First-principles data

Calculations on Co2Np (Fd-3m) (+1.5% biaxial strain in the (001) plane) with DFT-LDA yield a density of states N(E) averaged over approximately E_F ± 0.2 eV of 1.965 states/eV per atom, a spin polarization P close to the Fermi level of 47.59 % and a max. atomic spin moment m_s of 1.865 μ_B. Experiment gives unstrained Co2Np (cubic Laves phase (MgCu2 type), Fd-3m) an ordered moment of 0.5 μB (for Np, neutron diffraction or Mössbauer). Calculations on HfTa4 (Fmmm) with r2SCAN meta-GGA yield a density of states N(E) averaged over approximately E_F ± 0.2 eV of 1.394 states/eV per atom. Calculations on PuGa (Pm-3m) with WC yield a density of states N(E) averaged over approximately E_F ± 0.2 eV of 2.684 states/eV per atom, a mean magnitude of the group velocity on the Fermi surface of 1.602 10⁵ m/s, a spin polarization P close to the Fermi level of 72.13 % and a max. atomic spin moment m_s of 4.925 μ_B. Calculations on Co2Ga3Mn (P4/mmm) with rVV10 yield a density of states N(E) averaged over approximately E_F ± 0.2 eV of 0.444 states/eV per atom, a spin polarization P close to the Fermi level of -9.32 % and a max. atomic spin moment m_s of 2.492 μ_B. Calculations on B3TaTiV (Imm2) with rev-vdW-DF2 yield a density of states N(E) averaged over approximately E_F ± 0.2 eV of 0.285 states/eV per atom. With HISS+SOC, we obtain for Ti5Zn3 (Cmmm) a density of states N(E) averaged over approximately E_F ± 0.2 eV of 0.534 states/eV per atom. Calculations on Cu7Ag (Fm-3m) with r2SCAN meta-GGA yield a density of states N(E) averaged over approximately E_F ± 0.2 eV of 0.306 states/eV per atom, a Hill shear modulus of 57.03 GPa, an aggregate Young's modulus Y (VRH) of 152.0 GPa, an elastic stiffness constant C11 of 189.6 GPa, an elastic stiffness constant C12 of 132.5 GPa and an elastic stiffness constant C44 of 90.38 GPa. With WC, we obtain for CoSnV2 (Immm) (on the lattice of V2CoGa) a density of states N(E) averaged over approximately E_F ± 0.2 eV of 0.754 states/eV per atom and a mean magnitude of the group velocity on the Fermi surface of 3.063 10⁵ m/s. Calculations on MoCo7 (P-6m2) with DFT (PBEsol) yield a density of states N(E) averaged over approximately E_F ± 0.2 eV of 0.909 states/eV per atom, a spin polarization P close to the Fermi level of -30.97 %, a Hill shear modulus of 128.5 GPa, an aggregate Young's modulus Y (VRH) of 331.1 GPa, an elastic stiffness constant C11 of 435.4 GPa and an elastic stiffness constant C12 of 186.5 GPa. Calculations on NbW8 (I4/mmm) (-3% biaxial strain in the (001) plane) with OFR2 yield a density of states N(E) averaged over approximately E_F ± 0.2 eV of 0.394 states/eV per atom. With DFT (PBEsol), we obtain for AgHfZr2 (P4/mmm) (-1% biaxial strain in the (110) plane) a density of states N(E) averaged over approximately E_F ± 0.2 eV of 0.780 states/eV per atom, a mean magnitude of the group velocity on the Fermi surface of 2.952 10⁵ m/s, a ΔE vs. the undeformed cell of 1.915 meV/atom and an avg. in-plane stress (+ = tension) of -1.395 GPa. Calculations on In2Ni3Sn3 (R-3m) with WC yield a density of states N(E) averaged over approximately E_F ± 0.2 eV of 0.562 states/eV per atom. Calculations on AgCa2InTe4 (P2/m) with r2SCAN meta-GGA yield a density of states N(E) averaged over approximately E_F ± 0.2 eV of 0.184 states/eV per atom. Calculations on Ni3Pt3Ti2 (Pmmm) (+1% uniaxial strain along [010]) with DFT-LDA (remark: doubtful: the average over energy may be far from the value at the Fermi level itself, and can even change the other way) yield a density of states N(E) averaged over approximately E_F ± 0.2 eV of 0.353 states/eV per atom. With DFT (PBEsol), we obtain for Zr8OsRu (P-1) (+1.6% uniaxial strain along [001], other dimensions held) a density of states N(E) averaged over approximately E_F ± 0.2 eV of 1.124 states/eV per atom, a ΔE vs. the undeformed cell of 3.496 meV/atom and a longitudinal stress in uniaxial tension (+) or compression (−) of 3.265 GPa. Calculations on IrLaSn2 (Cmcm) (on the lattice of LaIrGa2) with optB86b-vdW yield a density of states N(E) averaged over approximately E_F ± 0.2 eV of 0.421 states/eV per atom. Calculations on CrN4Ti4 (I4/m) with PBEsol+SOC yield a density of states N(E) averaged over approximately E_F ± 0.2 eV of 0.415 states/eV per atom, a max. atomic spin moment m_s of 0.960 μ_B and a maximum absolute m_orb over all atomic sites of 0.005 μ_B. With r²SCAN+SOC, we obtain for CaCrRh2 (P4/mmm) a density of states N(E) averaged over approximately E_F ± 0.2 eV of 0.678 states/eV per atom, a max. atomic spin moment m_s of 2.857 μ_B and a maximum absolute m_orb over all atomic sites of 0.031 μ_B. With r²SCAN+D3(BJ), we obtain for ordered TiS1.5Te0.5 (P3m1) (at 2 GPa) a density of states N(E) averaged over approximately E_F ± 0.2 eV of 0.315 states/eV per atom. With r2SCAN meta-GGA, we obtain for CGaTi2 MAX phase (P6_3/mmc) (+1.2% uniaxial strain along [0001]) a density of states N(E) averaged over approximately E_F ± 0.2 eV of 0.322 states/eV per atom, a ΔE vs. the undeformed cell of 1.548 meV/atom and a longitudinal stress in uniaxial tension (+) or compression (−) of 3.128 GPa. Calculations on ReS4Se2Ta2 (P3m1) with r²SCAN+D3(BJ) yield a density of states N(E) averaged over approximately E_F ± 0.2 eV of 0.702 states/eV per atom and a max. atomic spin moment m_s of 0.638 μ_B. With r2SCAN meta-GGA, we obtain for AlLaZn (P6_3mc) (+2.25% shear strain between [11-20] and [1-100]) (remark: doubtful: the average over energy may be far from the value at the Fermi level itself, and can even change the other way) a density of states N(E) averaged over approximately E_F ± 0.2 eV of 0.147 states/eV per atom. Calculations on As2Pb2Sr (P-3m1) (on the lattice of SrCa2As2) with r2SCAN meta-GGA yield a density of states N(E) averaged over approximately E_F ± 0.2 eV of 0.221 states/eV per atom, an elastic stiffness constant C11 of 36.36 GPa, an elastic stiffness constant C12 of 27.41 GPa, an elastic stiffness constant C13 of 59.53 GPa, an elastic stiffness constant C33 of 24.55 GPa and an elastic stiffness constant C44 of 4.71 GPa. Calculations on Co2HfRu2Sc2Ti (P4mm) (+1.12% shear strain between [001] and [110]) with DFT (PBEsol) yield a density of states N(E) averaged over approximately E_F ± 0.2 eV of 0.406 states/eV per atom, a max. atomic spin moment m_s of 0.000 μ_B, a ΔE vs. the undeformed cell of 0.315 meV/atom and a σ_shear of 0.686 GPa. Calculations on Co3Cr (I4/mmm) with r2SCAN meta-GGA yield a density of states N(E) averaged over approximately E_F ± 0.2 eV of 0.994 states/eV per atom, a mean magnitude of the group velocity on the Fermi surface of 3.067 10⁵ m/s, a spin polarization P close to the Fermi level of -20.47 % and a max. atomic spin moment m_s of 1.625 μ_B. With DFT (PBEsol), we obtain for Bi2RuFeO6 (P4/mmm) a density of states N(E) averaged over approximately E_F ± 0.2 eV of 0.459 states/eV per atom, a spin polarization P close to the Fermi level of -49.14 % and a max. atomic spin moment m_s of 3.326 μ_B. Calculations on ordered PtS1.5Te0.5 (P3m1) with HSE06+D3(BJ) (remark: doubtful: it relaxed to a cell whose proportions differ from the given one's by over 8%) yield a density of states N(E) averaged over approximately E_F ± 0.2 eV of 0.101 states/eV per atom. Calculations on Nb2PdS6 (C2/m) with vdW-DF2 yield a density of states N(E) averaged over approximately E_F ± 0.2 eV of 0.152 states/eV per atom. With HSE12s, we obtain for alpha′-CoFe (+1.6% uniaxial strain along [001]) a density of states N(E) averaged over approximately E_F ± 0.2 eV of 0.116 states/eV per atom, a spin polarization P close to the Fermi level of 97.39 % and a max. atomic spin moment m_s of 3.452 μ_B. When unstrained CoFe (ordered CsCl type, Pm-3m) is measured, the ordered moment is 3.05 μB (for Fe, approximate). Calculations on CuNi2Se6 (C2/m) (+2% uniaxial strain along [010], other dimensions held) with HSE12 yield a density of states N(E) averaged over approximately E_F ± 0.2 eV of 0.382 states/eV per atom. Calculations on In3Pt4Sn (Fmmm) (on the lattice of Pt4In3Ga) with HSE06 hybrid DFT yield a density of states N(E) averaged over approximately E_F ± 0.2 eV of 0.242 states/eV per atom. With SCAN, we obtain for AgAlCuSc (F-43m) a density of states N(E) averaged over approximately E_F ± 0.2 eV of 0.380 states/eV per atom and a mean magnitude of the group velocity on the Fermi surface of 6.135 10⁵ m/s.